{"compound": "K4ICl7", "space_group": "No. 1", "method": "GGA-PBEsol", "transverse speed of sound in a polycrystal [km/s]": 1.474, "elastic Debye temperature [K]": 152.3}
{"compound": "Fr2Au6Se3S", "space_group": "No. 8", "method": "GGA-PBEsol", "hole mass (harmonic mean over directions) [m_e]": 0.457, "shear modulus (Hill average) [GPa]": 5.40, "Young's modulus (Hill average) [GPa]": 14.09, "highest zone-centre vibration of the computed cell [cm⁻¹]": 333.6, "energy of mixing from FrAu3Se2 and FrAu3S2 in the P-3m1 structure [meV/atom]": 1.005, "Poisson's ratio (Hill average)": 0.305}
{"compound": "RhIr2Al3", "space_group": "No. 123", "method": "vdW-DF-C09", "density of states within about 0.2 eV of the Fermi level [states/eV per atom]": 0.242}
{"compound": "TeSe2", "space_group": "No. 12", "system": "biaxially strained by -1.5% in the (100) plane", "method": "rev-vdW-DF2", "remark": "doubtful: the result may have an error that comes from the set-up or the analysis", "strain normal to the (100) plane [%]": 1.280}
{"compound": "La6Al2NO", "space_group": "No. 225", "method": "r²SCAN", "volume [Å³/atom]": 26.0}
{"compound": "K2PtTe2", "space_group": "No. 36", "method": "GGA-PBEsol", "mean electron effective mass [m_e]": 0.48}
{"compound": "VSi3C4", "space_group": "No. 8", "method": "HSE", "largest spin moment on one atom [μB]": 0.916}
{"compound": "CaSc2Se4", "space_group": "No. 97", "method": "optB88-vdW", "volume [Å³/atom]": 26.7}